- zirconium molybdenum carbide Zr₂Mo₂C₃ (space group R3̄m), rich: C: r2SCAN meta-GGA surface energy of the lowest termination of the easiest face at the C-rich limit 1.58 J/m², work function of the lowest termination of the easiest face at the C-rich limit 3.72 eV